Calculated properties

Q: What does r2SCAN+rVV10 give for the etch step (*GeH)(*Si)2Si(OH) + H2O(g) + H2O(g) → (*GeH)(*Si)Si(OH)2 + *SiH + H2O(g) (H2O breaking the Si-Si back bond, with a second H2O as the proton's relay) on Si0.5Ge0.5(100)-(2×1):H (one H per dimer atom) (attack on the 2.36 Å bond of Si, initial distances to O, Si, Si and Ge of 1.66, 2.35, 2.36 and 2.47 Å respectively, 1.22 nm² slab cell) (remark: not checked against measurements; one random arrangement of the alloy)?
A: The simultaneous adsorption energy of both reactant molecules (below zero when bound) is -1.00 eV, the reaction energy ΔE_r (free reactants → free products) is -0.50 eV, the E(adsorbed products) − E(separated reactants) is -0.92 eV and the desorption energy E_des of the volatile product is 0.42 eV.

Task: estimate the r2SCAN+rVV10 result for the etch step (*O)3SiCl + HF(g) + NH3(g) → (*O)2SiClF + *OH + NH3(g) (HF breaking the Si-O back bond, with NH3 as the proton's relay) on (101) surface of α-cristobalite SiO2 with 4.9 chlorine atoms per square nanometer (1.63 nm² slab model) (remark: not checked against measurements).
Answer: simultaneous adsorption energy of both reactant molecules (below zero when bound) -1.06 eV, reaction energy ΔE_r (free reactants → free products) 0.09 eV, reaction energy from separated reactants to separated products at the most favorable site found -0.39 eV and E(adsorbed products) − E(separated reactants) -0.60 eV

Q: What does rev-vdW-DF2//r2SCAN+rVV10 give for the etch step (*Si)2(*SiH)SiF + HF(g) + H2O(g) → (*Si)2SiF2 + *SiH2 + H2O(g) (HF breaking the Si-Si dimer bond, with H2O as the proton's relay) on mono-H-terminated Si(100)-(2×1) (one H bonded to each dimer atom) (A = 1.18 nm² per surface cell) (remark: not checked against measurements)?
A: The joint adsorption energy of both molecules prior to reaction, with negative values for bound states is -0.83 eV.

Task: estimate the rev-vdW-DF2//r2SCAN+rVV10 result for the etch step (*N)SiF3 + HF(g) + HF(g) → *NH + HF(g) + SiF4(g) (HF breaking the last Si-N back bond, with a second HF as the proton's relay; once the site has reacted with 2 HF) on a-Si3N4 with 4.3 NH2/nm² and 4.3 NH/nm² (scission of the 1.68 Å bond at the Si with starting bonds Si-F 1.57, 1.58, 1.59 Å and Si-N 1.68 Å, in-plane cell area 1.16 nm²) (remark: not checked against measurements; a proton is already shared or passed in the adsorbed state; one patch of a glass that a learned potential made; one site of one small amorphous model; the reference surface relaxed to a lower form; the surface is metastable, as it has a lower form).
Answer: simultaneous adsorption energy of both reactant molecules (below zero when bound) -1.73 eV

Q: What does HSE06-D3(BJ)//r2SCAN+rVV10 give for the etch step (*N)(*O)2Si(OH) + H2O(g) + H2O(g) → (*N)(*O)Si(OH)2 + *OH + H2O(g) (H2O breaking the Si-O back bond, with a second H2O as the proton's relay) on amorphous Si2N2O surface bearing 1.7 NH2 groups, 3.4 OH groups and 3.4 NH groups per square nanometer (scission of the 1.63 Å bond at the Si with starting bonds Si-O 1.62, 1.63, 1.63 Å and Si-N 1.71 Å, in-plane cell area 1.18 nm²) (remark: not checked against measurements; one patch of a glass that a learned potential made; one site of one small amorphous model; the surface is metastable, as it has a lower form)?
A: The simultaneous adsorption energy of both reactant molecules (below zero when bound) is -1.48 eV and the reaction energy from separated reactants to separated products at the most favorable site found is -0.32 eV.

Task: estimate the r2SCAN+rVV10 result for the etch step (*Ge)(*GeH)Ge(OH)2 + H2O(g) + H2O(g) → (*Ge)Ge(OH)3 + *GeH2 + H2O(g) (H2O breaking the Ge-Ge chain bond, with a second H2O as the proton's relay; once the site has reacted with 1 H2O) on hydrogen-terminated germanium (110) with one Ge-H bond per top-layer atom (1.36 nm² slab model) (remark: not checked against measurements).
Answer: simultaneous adsorption energy of both reactant molecules (below zero when bound) -1.02 eV, reaction energy ΔE_r (free reactants → free products) 0.50 eV, reaction energy from separated reactants to separated products at the most favorable site found 0.44 eV, E(adsorbed products) − E(separated reactants) 0.14 eV and desorption energy E_des of the volatile product 0.36 eV